First-principles data

Within rVV10, C<sub>38</sub>H<sub>40</sub>Cl<sub>6</sub>N<sub>6</sub>O<sub>2</sub>S<sub>2</sub> (P-1) (remark: doubtful) is found to have an average electron effective mass of 1.13 m0.
moissanite-6H (carborundum) (+1.8% [11-20]/[1-100] shear strain) was studied in HSE06 hybrid DFT, where its average electron effective mass equals 0.50 m0. When unstrained SiC (6H, P63mc) is measured, the electron mass is 0.61 m_e.
Within mBJ, trimagnesium diarsenide (Mg<sub>3</sub>As<sub>2</sub>) (C2/m) is found to have an average electron effective mass of 0.36 m0.
Within HSE06+D3, sulphur hexafluoride (SF<sub>6</sub>) (Im-3m) (at 6 gigapascals) is found to have an average electron effective mass of 0.77 m0.
Within HSE06 hybrid DFT, copper(II) metavanadate (CuV<sub>2</sub>O<sub>6</sub>) (P-1) (uniaxially strained by +2% along [001]) (remark: doubtful) is found to have an average electron effective mass of 2.34 m0.
Within DFT (PBEsol), caesium hexafluorohafnate (Cs<sub>2</sub>HfF<sub>6</sub>) (Fm-3m) is found to have an average electron effective mass of 0.49 m0.
Within TM, CdGa2O4 (P-42m) is found to have an average electron effective mass of 0.23 m0.
Ca2AsI (P3m1) (+1.12% shear strain between [0001] and [1-100]) was studied in PBEsol+D3(BJ)+SOC (remark: doubtful), where its average electron effective mass equals 0.75 m0.